DFT results

| formula | case | functional | remark | transition-state energy referenced to the reactants at infinite separation [eV] |
|---|---|---|---|---|
| amorphous HfO2 surface with an OH density of 6.7 nm⁻² | reaction [C2H5O]* + Hf(NEtMe)4 → NEtMe* + [C2H5O]Hf(NEtMe)3 (Hf(NEtMe)4 = tetrakis(ethylmethylamido)hafnium) at a full inhibitor layer of ethanol (bound by EtOH + OH* → C2H5O* + H2O; 5.9 per nm²), less one molecule per cell,, slab cell with a surface area of 1.19 nm² | ωB97M-V//r2SCAN+rVV10 | not checked against measurements; from a constrained structure, not a true saddle; one patch of a glass that a learned potential made | 0.79 |